Calculated properties

With r²SCAN+rVV10, we obtain for R-3m CdCN2(01-12) on P21/c TaON(100) a work of separation of 1.15 J/m², a shortest distance across of 2.21 Å and an interface dipole of -0.921 eV.

Calculations on ZrIr3 (100) on top of TiC (100) with r²SCAN+rVV10 yield a work of separation of 3.90 J/m², a shortest distance across of 2.05 Å and a contact potential of 0.497 eV.

With r²SCAN+rVV10, we obtain for HgCdTe2 (100) [zincblende (110)] on top of Sr3SiO5 (101) a work of separation of 0.657 J/m², a shortest distance across of 2.14 Å and an interface dipole of 1.24 eV.

Calculations on P-4m2 Ga2AsP(100) [zincblende (110)] on R-3m KErS2(10-14) with r²SCAN+rVV10 yield a work of separation of 0.675 J/m², a shortest distance across of 2.43 Å and an interface dipole of 1.34 eV.

Calculations on Au (100) on top of Cu2ZnGeSe4 (001), fit 2 with r²SCAN+rVV10 (remark: this method failed a lab check: work of separation) yield a work of separation of 1.12 J/m².

Calculations on MoO3 (100) on top of NaH (100) with r²SCAN+rVV10 yield a work of separation of 0.477 J/m², a shortest distance across of 2.38 Å and an interface dipole of 2.42 eV.

With r²SCAN+rVV10, we obtain for SrCaGe (001) on top of ZnAs2 (100) a work of separation of 0.954 J/m², a shortest distance across of 2.47 Å and an interface dipole of -1.47 eV.

With r²SCAN+rVV10, we obtain for Pmc21 ScAlN2(010) [wurtzite (10-10)] on R-3 NiTiO3(10-11) a work of separation of 2.32 J/m², a shortest distance across of 1.90 Å and an interface dipole of -1.82 eV.